Formula	Space group	System	Functional	Electron affinity (EA) [eV]
(100) ordered Hf₀.₅Ti₀.₅O₂ surface	I4̄m2	7.8 Å film	DFT-LDA	4.0
(001) PbHfO₃ surface	Pnma	8.7 Å film	GGA-PBEsol	3.5